Calculated properties

L12 MnPt3 (space group Pm-3m), Sb substituting for Pt, 1 in 24
functional: r2SCAN
density of states within about 0.4 eV of the Fermi level: 0.566 states/eV per atom
spin polarisation near the Fermi level: 17.22 %
largest spin moment on one atom: 4.163 μB

MgIn2GeO6 (space group R3, #146)
functional: r2SCAN
lattice constant a: 5.249 Å
lattice constant c: 13.84 Å

CaFeOSe (space group Pnma, #62), neutral interstitial Fe, 32 atoms per supercell
functional: r2SCAN
largest shift of a host atom: 0.891 Å

niobium silver tin carbide Nb4AgSnC2 (space group P-6m2, #187), (11-20) surface plane, film 7.9 angstroms in thickness
functional: TM
calculated band gap: 0.00 eV